[HSE06 ΔSCF on r2SCAN+rVV10 geometries] bare GaAs(110) surface, surface Ga atom (bonded to 3 As, and to O of the adsorbate; 0.5 Å below the adsorbate-free surface's top heavy atom) beside intact adsorbed iPrOH, 0.74 nm⁻² coverage (remark: its lab check passed, but had no case like this): ΔBE(Ga 2p3/2) vs. the substrate peak = 0.18 eV
[r2SCAN ΔSCF on r2SCAN+rVV10 geometries] bare GaN(10-10) surface, surface Ga atom (bonded to 3 N, and to Cl of the adsorbate; 0.1 Å below the adsorbate-free surface's top heavy atom; one of 2 alike) beside intact adsorbed ZrCl4, 1.01 nm⁻² coverage (remark: its lab check passed, but had no case like this): ΔBE(Ga 2p3/2) vs. the substrate peak = 0.99 eV, initial-state component of the Ga 2p3/2 binding energy shift with respect to the substrate line = 0.92 eV, Ga 2p3/2 core-level shift from the substrate line (final-state part only) = 0.07 eV
[HSE06 ΔSCF on r2SCAN+rVV10 geometries] hydroxylated m-ZrO2(-111) slab with 4.5 bridge-bonded OH per nm² of surface, Ga atom (in C2H6Ga; bonded to 2 C, and to 2 O of the surface) of the adsorbed product of the step O-H* + GaMe3 → O-GaMe2* + CH4, 0.75 nm⁻² coverage (remark: not checked against measurements; the product may have lower forms): Ga 2p3/2 core-level shift (CLS) from gallium coordinated to 3 C in an isolated GaMe3 molecule = -1.84 eV
[PBEsol ΔSCF on r2SCAN+rVV10 geometries] bare (010) β-Ga2O3, surface Ga atom (bonded to H and 3 O; 0.1 Å above the adsorbate-free surface's top heavy atom) beside reacted Si2H6 (split into H5Si2 (on O) and H (on Ga)), 0.73 nm⁻² coverage (remark: its lab check passed, but had no case like this; the surface is metastable, as it has a lower form; other products may be lower): ΔBE(Ga 2p3/2) vs. the substrate peak = 0.17 eV
[r2SCAN ΔSCF on r2SCAN+rVV10 geometries] InGaZnO4 (amorphous, 6.9 surface OH per nm²), surface Ga atom (bonded to 5 O; 4.4 Å below the adsorbate-free surface's top heavy atom) beside intact adsorbed Pt(MeCp)Me3, 0.86 nm⁻² coverage (remark: its lab check passed, but had no case like this; one small patch, and a learned potential made the glass; the surface is metastable, as it has a lower form; partly dissociated, with a bond stretched by over 18%; a bond of the surface opens): ΔBE(Ga 2p3/2) vs. the substrate peak = 0.30 eV, initial-state component of the Ga 2p3/2 binding energy shift with respect to the substrate line = 0.16 eV, Ga 2p3/2 core-level shift from the substrate line (final-state part only) = 0.14 eV
[HSE06 ΔSCF on r2SCAN+rVV10 geometries] Si(100)-(2×1), with one OH and one H on each dimer, and every OH on the same side of the row, Ga atom (in C2H6Ga; bonded to 2 C, and to 2 O of the surface) of the adsorbed product of the step O-H* + GaMe3 → O-GaMe2* + CH4, coverage 0.85 per nm² (remark: not checked against measurements; the surface is metastable, as it has a lower form; the product may have lower forms): Ga 2p3/2 core-level shift (CLS) from gallium coordinated to 3 C in an isolated GaMe3 molecule = -1.27 eV